Simulation summary

[r2SCAN+rVV10] wurtzite-structure GaN containing 37.5 at.% zinc and 12.5 at.% tungsten relative to total cations, stress-free, one quasi-random Ga24Zn18W6N48 cell (remark: not checked against measurements): lattice constant a = 3.245 Å, lattice constant c = 5.228 Å
[r2SCAN with half a core hole] amorphous phase of InGaZnO4 (3 K/ps quench), random O atom, defect-free (remark: such values missed their lab check; a learned potential made the glass): centroid of the O K-edge absorption (over 528 to 548 eV, with 1 eV broadening, calibrated to ZnO's measured peak, mean over the 5 sites where it's bonded to 2 In, 1 Ga and 1 Zn) = 538.66 eV, centroid of the O K-edge absorption (over 528 to 548 eV, with 1 eV broadening, calibrated to ZnO's measured peak, mean over the 3 sites where it's bonded to 2 In and 2 Zn) = 538.52 eV, centroid of the O K-edge absorption (over 528 to 548 eV, with 1 eV broadening, calibrated to ZnO's measured peak, mean over the 3 sites where it's bonded to 3 In and 1 Zn) = 538.33 eV, centroid of the O K-edge absorption (over 528 to 548 eV, with 1 eV broadening, calibrated to ZnO's measured peak, mean over the 7 sites where it's bonded to 1 In and 2 Ga) = 539.02 eV, centroid of the O K-edge absorption (over 528 to 548 eV, with 1 eV broadening, calibrated to ZnO's measured peak, mean over the 8 sites where it's bonded to 1 In, 1 Ga and 1 Zn) = 538.86 eV